Simulation summary

| compound | symmetry | case | functional | electron affinity (EA) [eV] |
|---|---|---|---|---|
| half-Heusler TiPtSn | - | (100) surface plane, TiSn-terminated, with Pt beneath, from the bulk band edges | DFT-HSE06 | 3.46 |
| BaZn3ScGaO7 | P63mc | (11-20) surface plane, terminated by half a layer of Zn2O4, with BaZnScGaO3 beneath, from the bulk band edges | DFT-HSE06 | 2.80 |
| GeVO4 | Cmmm | (110) surface plane, O-terminated, with V beneath, from the bulk band edges | r2SCAN+U | 5.50 |
| Ca4P2O | I4/mmm | (001) surface, ending in Ca over P, from the bulk band edges | DFT-HSE06 | 1.83 |
| CsGaTe2 | C2/c | (11-1) surface plane, Cs-terminated, with Te and Cs2Te2 beneath, from the bulk band edges | r2SCAN+rVV10 | 2.78 |
| CaV2O4 | C2221 | (110) surface, ending in O over 2 V, from the bulk band edges | r2SCAN+U | 2.68 |
| C6H16Ag2Cl4N2 | P21/c | (100) surface plane, Ag-terminated, with Cl beneath, from the bulk band edges | DFT-HSE06 | 2.91 |
| C14H18Cu2N2O14 | P-1 | (01-1) surface plane, terminated by H (out of HO), with HO, 2 H, 2 H, O (out of HO) and H beneath, from the bulk band edges | DFT-HSE06 | 3.39 |
| LaCuMgSe3 | P21/m | (101) surface plane, Se-terminated, with Mg beneath, from the bulk band edges | DFT-r2SCAN | 4.14 |
| SnSe5 | C2/m | (40-1) surface plane, Se-terminated, with Se, Se and Se beneath, from the bulk band edges | r2SCAN+rVV10 | 5.55 |
| C6H8Ag2N4O6S | P-1 | (11-1) surface, ending in H (out of HO2) over CNO, 2 H, 2 O (out of HO2) and AgH, from the bulk band edges | r2SCAN+rVV10 | 4.54 |
| NaCaAsO4 | Pnma | (100) surface plane, Ca-terminated, with 2 O beneath, from the bulk band edges | DFT-HSE06 | 0.39 |
| YCuOTe | P4/nmm | (101) surface plane, Te-terminated, with CuO beneath, from the bulk band edges | DFT-r2SCAN | 3.17 |
| BaMg2Se3 | Immm | (010) surface plane, BaMg2Se3-terminated, with BaMg2Se3 beneath, from the bulk band edges | DFT-HSE06 | 2.86 |
| PbZrO4 | I41/a | (001) surface plane, terminated by 2 O, with PbZr beneath, from the bulk band edges | DFT-HSE06 | 5.07 |
| Cs2NaYCl6 | Fm-3m | (111) surface, ending in half a plane of Na over CsCl3, from the bulk band edges | DFT-HSE06 | 0.37 |
| TeO2 | Ima2 | (010) surface plane, O-terminated, with TeO2 beneath, from the bulk band edges | DFT-r2SCAN | 3.92 |
| KY2CuS4 | Cmcm | (001) surface plane, S-terminated, with Y beneath, from the bulk band edges | DFT-HSE06 | 3.73 |
| Zn2Fe2OTe3 | P-4m2 | (001) surface plane, terminated by half a layer of Te, with Zn beneath, from the bulk band edges | DFT-HSE06 | 3.86 |
| Y7ScO12 | C2/c | (21-1) surface plane, terminated by 3 O, with 2 O beneath, from the bulk band edges | DFT-r2SCAN | 1.65 |
| defect chalcopyrite ZnGa2Te4 | - | (110) surface plane, terminated by half a layer of GaTe2, with Te beneath, from the bulk band edges | DFT-HSE06 | 4.10 |
| NiSnO3 | R3c | (11-20) surface, ending in O over 2 O, from the bulk band edges | DFT-HSE06 | 5.32 |
| K3(CO3)F | R-3c | (11-20) surface plane, terminated by 2 K, with O beneath, from the bulk band edges | DFT-r2SCAN | -0.91 |
| Rb4P21I | Cmcm | (010) surface plane, terminated by half a layer of Rb, with P beneath, from the bulk band edges | r2SCAN+rVV10 | 2.91 |
| K6Na3AlSb4 | P63/mmc | (0001) surface, ending in half a plane of K over Sb, from the bulk band edges | DFT-HSE06 | 1.41 |
| TlAgTe | Pnma | (101) surface plane, Tl-terminated, with Tl and Te beneath, from the bulk band edges | r2SCAN+rVV10 | 3.39 |
| Mg4NiO5 | C2/m | (31-2) surface plane, Mg4NiO5-terminated, with Mg4NiO5 beneath, from the bulk band edges | r2SCAN+U | 0.94 |
| Ba3Ti2O7 | Fmm2 | (110) surface plane, terminated by half a layer of O, with BaO, half a layer of O and Ti beneath, from the bulk band edges | DFT-HSE06 | 2.31 |
| MnFeSi2O6 | C2/c | (001) surface plane, O-terminated, with O and O beneath, from the bulk band edges | DFT-HSE06 | 2.20 |
| ZnFeIrO6 | P-31c | (0001) surface plane, terminated by 3 O, with FeIr beneath, from the bulk band edges | DFT-HSE06 | 6.93 |
| ZnSn2O5 | Cmcm | (100) surface plane, ZnSn2O5-terminated, with ZnSn2O5 beneath, from the bulk band edges | DFT-r2SCAN | 4.66 |
| luzonite-type In0.25Ga0.75P | - | (210) surface plane, P-terminated, with 2 Ga beneath, from the bulk band edges | DFT-r2SCAN | 3.59 |